With harmonic transition-state theory on optB88-vdW//rev-vdW-DF2, we obtain for the elementary step Mo(C$_2$H$_5$)Cl$_3$* + * → MoCl$_3$* + C$_2$H$_5$* on Mo(110) (remark: the same calculation in rev-vdW-DF2 missed its lab check on barriers; a bond is so stretched that an adsorbate may be little more than its pieces; only an estimate, as no saddle converged) a lg(k$_{fwd}$/s⁻¹) at 200 °C of 10.1, a lg(k$_{fwd}$/s⁻¹) at 300 °C of 10.7 and a lg(k$_{fwd}$/s⁻¹) at 400 °C of 11.1.
With harmonic transition-state theory on r2SCAN+rVV10//rev-vdW-DF2, we obtain for the reaction Ru(cyclo[C(CH2CH2)CHCHCHCHCH])(chd)* → Ru(chd)* + cyclo[C(CH2CH2)CHCHCHCHCH]* on Ru(10-15) (chd: 1,3-cyclohexadiene) (remark: the same calculation in rev-vdW-DF2 missed its lab check on barriers; a bond is so stretched that an adsorbate may be little more than its pieces; no saddle, and the path may rise further) a lg(k$_{fwd}$/s⁻¹) at 200 °C of 12.1, a lg(k$_{fwd}$/s⁻¹) at 300 °C of 12.1 and a lg(k$_{fwd}$/s⁻¹) at 400 °C of 12.1.